DFT results

rhombohedral Mn2Co4GaSi in R-3m, #166 by DFT (r2SCAN) -> E_f -0.36 eV atom⁻¹
monoclinic Na4Lu(CO3)3F in Cc, #9 by DFT (r2SCAN) -> O 2p orbital occupancy per atom 4.8, DOS-weighted average of E − E_VBM over occupied O 2p states -3.24 eV, F 2p orbital occupancy per atom 5.7, DOS-weighted average of E − E_VBM over occupied F 2p states -3.54 eV
rhombohedral Y3Ag4InS8 in R-3m, #166 by r2SCAN+rVV10 -> E_f -1.27 eV atom⁻¹
orthorhombic Co2P by DFT (r2SCAN) -> logarithmic derivative of the magnetic moment with respect to volume 2.13, B 195 GPa
monoclinic Mg(ClO3)2·6H2O in P2_1/c, #14 by r2SCAN+rVV10 -> energy spacing of the two uppermost valence bands 0.00 eV
triclinic C11H14ClNO3S in P-1, #2 by r2SCAN+rVV10 shifted to the HSE06 gap -> refractive index at 589 nm at 50° to the c axis 1.60, 589 nm refractive index along an indicatrix axis inclined at 31° to a 1.75, principal refractive index at 589 nm (26° from b) 1.82
orthorhombic Na2LiUSe4 in Fmmm, #69 by DFT (r2SCAN) -> shortest U–Se distance 2.66 Å, shortest Li–Se distance 2.82 Å, shortest Na–Se distance 2.89 Å
monoclinic Ba2Ag5Zn4 in C2/m, #12 by DFT (r2SCAN) -> interband part of Im ε(ω) at a photon energy of 0.5 eV 92, interband part of Im ε(ω) at a photon energy of 0.75 eV 52, interband part of Im ε(ω) at a photon energy of 1 eV 37, interband part of Im ε(ω) at a photon energy of 1.25 eV 28, interband part of Im ε(ω) at a photon energy of 1.5 eV 22, interband part of Im ε(ω) at a photon energy of 2 eV 14
tetragonal BiU2N2 in I4/mmm, #139 by DFT (r2SCAN) -> Bi 6s orbital occupancy per atom 1.6, occupied Bi 6s band center relative to the Fermi level -10.69 eV, Bi 6p orbital occupancy per atom 3.4, occupied Bi 6p band center relative to the Fermi level -2.03 eV, U 6d orbital occupancy per atom 2.0, occupied U 6d band center relative to the Fermi level -3.97 eV
MnGa2S4 in I-4 by DFT (r2SCAN) -> mh* (ab plane) 2.6 m_e, mh* along c 2.4 m_e
CaFe2Al in Pmma by DFT (r2SCAN) -> calcium 3d density of states at the Fermi energy per eV per calcium atom 0.29, iron 3d density of states at the Fermi energy per eV per iron atom 0.66, aluminum 3p density of states at the Fermi energy per eV per aluminum atom 0.40
tetragonal Zr3Zn4Se in I4/mcm, #140 by DFT (r2SCAN) -> Zn-site Vzz 2.01 ×10²¹ V/m², EFG asymmetry (Zn) 0.24, modulus of the zinc nuclear quadrupole coupling e²Qq/h 5.93 MHz, highest nuclear quadrupole resonance frequency of zinc 1.76 MHz, Se-site Vzz -7.92 ×10²¹ V/m², EFG asymmetry (Se) 0.00
rhombohedral Mg7Pd in R-3m, #166 by DFT (r2SCAN) -> elastic constant C11 99.4 GPa, elastic constant C12 34.2 GPa, elastic constant C13 15.0 GPa, elastic constant C33 125 GPa, elastic constant C44 21.3 GPa, elastic constant C14 -18.8 GPa
orthorhombic CoPdPt14 in Amm2, #38 by DFT (r2SCAN) -> Co-projected spin moment magnitude from a calculation with spin-orbit coupling 2.37 μ_B
Y2Fe3Ir2B4 in Fmmm by DFT (r2SCAN) -> average Bader volume per Y atom 13.7 Å³, average Bader volume per Fe atom 11.5 Å³, average Bader volume per Ir atom 17.9 Å³, average Bader volume per B atom 9.5 Å³
orthorhombic BaAg2GeSe2S2 in Fmm2, #42 by r2SCAN with spin–orbit coupling -> VB spin splitting 0.00 meV, valence-band spin-splitting constant 0.08 eV Å, spin splitting ΔCB 0.00 meV, conduction band spin splitting parameter αc 0.10 eV Å
tetragonal CrAg8 in I4/mmm, #139 by DFT (r2SCAN) -> ωp 6.11 eV, RMS Fermi velocity 9.73 ×10⁵ m/s, bulk resistivity × electron mean free path 13.6 ×10⁻¹⁶ Ω m², ωp,min 6.02 eV, largest principal plasma frequency 6.29 eV, resistivity–mean free path product along the best axis 13.1 ×10⁻¹⁶ Ω m²
trigonal Ba3Mg2Ag2Au4 in P-3m1, #164 by DFT (r2SCAN) -> barium 5d density of states at the Fermi energy per eV per barium atom 0.41, silver 4d density of states at the Fermi energy per eV per silver atom 0.022, gold 5d density of states at the Fermi energy per eV per gold atom 0.028
CeAcN2I in P21/m by r2SCAN+rVV10 -> Ce-site Vzz 22.4 ×10²¹ V/m², EFG asymmetry (Ce) 0.17, Ac-site Vzz 25.0 ×10²¹ V/m², EFG asymmetry (Ac) 0.07, I-site Vzz -5.43 ×10²¹ V/m², EFG asymmetry (I) 0.93
Ba5CaMg6 in Immm by DFT (r2SCAN) -> reflectance at 450 nm 54 %, reflectance at 550 nm 56 %, reflectance at 633 nm 53 %, reflectance at 650 nm 52 %
Mg3TaIr4 in P4/mmm by DFT (r2SCAN) -> bare intraband plasma frequency ħω_p 5.25 eV, lowest unscreened intraband plasma energy over electric-field directions 4.88 eV, lowest plasmon frequency 17.24 eV, solar absorptance at zero transmittance 44 %, daylight transmittance of a 10 nm film 19 %, hyperbolic bandwidth 0.00 eV
tetragonal Sc2RuZn in P4/mmm, #123 by DFT (r2SCAN) -> real relative permittivity (n² − k²) at 633 nm 2.9, imaginary permittivity ε″ at 633 nm 18
monoclinic Nb2RuPd6 in C2/m, #12 by DFT (r2SCAN) -> Nb 4d orbital occupancy per atom 4.0, occupied Nb 4d band center relative to the Fermi level -3.09 eV, Ru 4d orbital occupancy per atom 7.3, occupied Ru 4d band center relative to the Fermi level -2.63 eV, Pd 4d orbital occupancy per atom 9.2, occupied Pd 4d band center relative to the Fermi level -3.30 eV
monoclinic Na2CuF6 in P2_1/c, #14 by DFT (r2SCAN) -> magnetization M 0.00 μB per atom